Calculated properties

Task: estimate the HSE06 on r²SCAN geometries result for an O atom (bonded to 1 In, 2 Ga and 1 Zn at 1.90 to 2.27 Å) in a-InGaZnO4 at a low density of 5.24 g/cm³ (defect-free quenched configuration #6) (remark: such values missed their lab check; a learned potential made the glass).
Answer: ¹⁷O quadrupole coupling C_Q (eQV_zz/h) -3.44 MHz